First-principles data

## an isolated pair of neutral Mo and Tl atoms, lowest electronic state found, head-on collision, by centre-of-mass energy
scalar-relativistic Hartree-Fock results
remark: not checked against measurements; lacks spin-orbit coupling, which matters here
distance of closest approach r$_0$ at E = 1 eV: 2.469 Å
distance of closest approach r$_0$ at E = 3 eV: 2.218 Å
distance of closest approach r$_0$ at E = 10 eV: 1.901 Å
distance of closest approach r$_0$ at E = 30 eV: 1.596 Å
distance of closest approach r$_0$ at E = 100 eV: 1.262 Å

## an isolated pair of neutral He and Li atoms, lowest electronic state found, head-on collision, by centre-of-mass energy
scalar-relativistic CCSD(T) results
remark: not checked against measurements
distance of closest approach r$_0$ at E = 1000 eV: 0.0641 Å

## neutral O atom interacting with a neutral Ca atom in vacuum, lowest electronic state found, head-on collision, by centre-of-mass energy
scalar-relativistic MP2 results
remark: not checked against measurements
distance of closest approach r$_0$ at E = 3000 eV: 0.2175 Å

## neutral Cs atom interacting with a neutral Ta atom in vacuum, lowest electronic state found, head-on collision, by centre-of-mass energy
scalar-relativistic PBE0 results
remark: not checked against measurements
distance of closest approach r$_0$ at E = 300 eV: 1.013 Å
distance of closest approach r$_0$ at E = 1000 eV: 0.753 Å
distance of closest approach r$_0$ at E = 3000 eV: 0.555 Å

## neutral Br atom interacting with a neutral Xe atom in vacuum, lowest electronic state found, head-on collision, by centre-of-mass energy
scalar-relativistic Hartree-Fock results
remark: not checked against measurements
distance of closest approach r$_0$ at E = 1000 eV: 0.691 Å
distance of closest approach r$_0$ at E = 3000 eV: 0.4834 Å

## neutral V atom interacting with a neutral Ga atom in vacuum, lowest electronic state found, head-on collision, by centre-of-mass energy
scalar-relativistic CCSD(T) results
remark: not checked against measurements
distance of closest approach r$_0$ at E = 3000 eV: 0.3697 Å

## neutral C atom interacting with a neutral Si atom in vacuum, lowest electronic state found, head-on collision, by centre-of-mass energy
scalar-relativistic ωB97M-V results
remark: not checked against measurements
distance of closest approach r$_0$ at E = 1 eV: 1.289 Å
distance of closest approach r$_0$ at E = 3 eV: 1.235 Å
distance of closest approach r$_0$ at E = 10 eV: 1.112 Å
distance of closest approach r$_0$ at E = 30 eV: 0.929 Å
distance of closest approach r$_0$ at E = 100 eV: 0.667 Å
distance of closest approach r$_0$ at E = 300 eV: 0.4645 Å

## neutral Be atom interacting with a neutral W atom in vacuum, lowest electronic state found, head-on collision, by centre-of-mass energy
scalar-relativistic Hartree-Fock results
remark: not checked against measurements; lacks spin-orbit coupling, which matters here
distance of closest approach r$_0$ at E = 1 eV: 1.941 Å
distance of closest approach r$_0$ at E = 3 eV: 1.730 Å
distance of closest approach r$_0$ at E = 10 eV: 1.380 Å
distance of closest approach r$_0$ at E = 30 eV: 1.066 Å
distance of closest approach r$_0$ at E = 100 eV: 0.800 Å

## neutral Ne atom interacting with a neutral Cd atom in vacuum, lowest electronic state found, head-on collision, by centre-of-mass energy
scalar-relativistic LDA results
remark: not checked against measurements
distance of closest approach r$_0$ at E = 1 eV: 2.038 Å
distance of closest approach r$_0$ at E = 3 eV: 1.761 Å
distance of closest approach r$_0$ at E = 10 eV: 1.475 Å
distance of closest approach r$_0$ at E = 30 eV: 1.229 Å
distance of closest approach r$_0$ at E = 100 eV: 0.958 Å
distance of closest approach r$_0$ at E = 300 eV: 0.711 Å

## neutral As atom interacting with a neutral Hg atom in vacuum, lowest electronic state found, head-on collision, by centre-of-mass energy
scalar-relativistic ωB97M-V results
remark: not checked against measurements
distance of closest approach r$_0$ at E = 1 eV: 2.205 Å
distance of closest approach r$_0$ at E = 3 eV: 1.953 Å
distance of closest approach r$_0$ at E = 10 eV: 1.692 Å
distance of closest approach r$_0$ at E = 30 eV: 1.443 Å
distance of closest approach r$_0$ at E = 100 eV: 1.172 Å
distance of closest approach r$_0$ at E = 300 eV: 0.935 Å

## an isolated pair of neutral Li and W atoms, lowest electronic state found, head-on collision, by centre-of-mass energy
scalar-relativistic r2SCAN results
remark: not checked against measurements; lacks spin-orbit coupling, which matters here
distance of closest approach r$_0$ at E = 1 eV: 1.815 Å
distance of closest approach r$_0$ at E = 3 eV: 1.616 Å
distance of closest approach r$_0$ at E = 10 eV: 1.264 Å
distance of closest approach r$_0$ at E = 30 eV: 1.000 Å
distance of closest approach r$_0$ at E = 100 eV: 0.742 Å

## an isolated pair of neutral Zn and I atoms, lowest electronic state found, head-on collision, by centre-of-mass energy
scalar-relativistic r2SCAN results
remark: not checked against measurements
distance of closest approach r$_0$ at E = 1000 eV: 0.644 Å
distance of closest approach r$_0$ at E = 3000 eV: 0.4604 Å

## neutral Cr atom interacting with a neutral Rb atom in vacuum, lowest electronic state found, head-on collision, by centre-of-mass energy
scalar-relativistic MP2 results
remark: not checked against measurements; less sure, as one determinant describes the pair poorly
distance of closest approach r$_0$ at E = 1 eV: 2.320 Å
distance of closest approach r$_0$ at E = 100 eV: 1.046 Å

## neutral He atom interacting with a neutral Y atom in vacuum, lowest electronic state found, head-on collision, by centre-of-mass energy
scalar-relativistic ωB97M-V results
remark: not checked against measurements
distance of closest approach r$_0$ at E = 1 eV: 1.827 Å
distance of closest approach r$_0$ at E = 3 eV: 1.524 Å
distance of closest approach r$_0$ at E = 10 eV: 1.220 Å
distance of closest approach r$_0$ at E = 30 eV: 0.933 Å
distance of closest approach r$_0$ at E = 100 eV: 0.645 Å
distance of closest approach r$_0$ at E = 300 eV: 0.4392 Å

## neutral Sc atom interacting with a neutral Sb atom in vacuum, lowest electronic state found, head-on collision, by centre-of-mass energy
scalar-relativistic r2SCAN results
remark: not checked against measurements
distance of closest approach r$_0$ at E = 1 eV: 1.991 Å
distance of closest approach r$_0$ at E = 3 eV: 1.895 Å
distance of closest approach r$_0$ at E = 10 eV: 1.697 Å
distance of closest approach r$_0$ at E = 30 eV: 1.435 Å
distance of closest approach r$_0$ at E = 100 eV: 1.134 Å
distance of closest approach r$_0$ at E = 300 eV: 0.855 Å

## neutral Zr atom interacting with a neutral Sb atom in vacuum, lowest electronic state found, head-on collision, by centre-of-mass energy
scalar-relativistic PBE0 results
remark: not checked against measurements
distance of closest approach r$_0$ at E = 1 eV: 2.039 Å
distance of closest approach r$_0$ at E = 3 eV: 1.954 Å
distance of closest approach r$_0$ at E = 10 eV: 1.776 Å
distance of closest approach r$_0$ at E = 30 eV: 1.530 Å
distance of closest approach r$_0$ at E = 100 eV: 1.225 Å
distance of closest approach r$_0$ at E = 300 eV: 0.950 Å